Calculations on a Hf atom (bonded to 10 C and 2 Cl, and to O of the surface) of intact adsorbed HfCp2Cl2 on Mo(110)-(2×1) with 0.5 ML of O in threefold hollow sites (at a coverage of 0.89/nm²) with PBEsol ΔSCF on r²SCAN+rVV10 geometries (remark: its lab check passed, but had no case like this; its calibration, in a metal, may not carry over; less sure for a transition metal in a compound) yield a Hf 4f7/2 binding energy (referenced to the Fermi level, calibrated to one measured line) of 16.52 eV.
Calculations on a Hf atom (bonded to 4 Cl, and to O of the surface) of intact adsorbed HfCl4 on hydroxylated wurtzite ZnO(0001) with a bridging OH density of 5.6 × 10¹⁴ cm⁻² (at a coverage of 0.92/nm²) with r²SCAN ΔSCF on r²SCAN+rVV10 geometries (remark: its lab check passed, but had no case like this; the slab has an unscreened polarization field; the slab's own field lowers the top's lines by roughly 0.2 eV against the substrate's; its calibration, in a metal, may not carry over; a bond of the surface opens; less sure, as electrons probably drifted into a level that the hole pulls down; less sure for a transition metal in a compound) yield a Hf 4f7/2 BE (vs. E_vac of the adsorbate-free surface, one-point calibration to experiment) of 20.20 eV.
With HSE06 ΔSCF on r²SCAN+rVV10 geometries, we obtain for a surface Hf atom (bonded to 4 O and 2 F, and to Cl of the adsorbate; 0.9 Å below the adsorbate-free surface's top heavy atom) beside reacted SiCl4 (split into Cl3Si (on Hf and O) and Cl (on Hf)) on fluorinated m-HfO₂(001) with 7.6 bridging F/nm² (at a coverage of 0.95/nm²) (remark: its lab check passed, but had no case like this; one of several forms of this termination; the surface is metastable, as it has a lower form; its calibration, in a metal, may not carry over; other products may be lower; less sure for a transition metal in a compound) a Hf 4f7/2 BE (vs. E_vac of the adsorbate-free surface, one-point calibration to experiment) of 23.25 eV.
Calculations on a Hf atom (bonded to 4 I, and to O of the surface) of intact adsorbed HfI4 on amorphous Si₂N₂O surface bearing 1.7 NH₂, 3.4 OH and 3.4 NH nm⁻² (at a coverage of 0.85/nm²) with PBEsol ΔSCF on r²SCAN+rVV10 geometries (remark: its lab check passed, but had no case like this; one small patch, and a learned potential made the glass; the surface is metastable, as it has a lower form; its calibration, in a metal, may not carry over; a bond of the surface opens; less sure for a transition metal in a compound) yield a Hf 4f7/2 BE (vs. E_vac of the adsorbate-free surface, one-point calibration to experiment) of 20.74 eV.